Calculated properties

[LAK] SnTe2Zn, two-dimensional crystal, biaxial strain ε_∥ = -1.5%: calculated electronic band gap = 1.26 eV